DFT results

## S1 Se3 Sn1 Zr1 (Cm)
HSE06+D3(BJ) results
remark: doubtful
calculated direct gap Eg,dir: 0.686 eV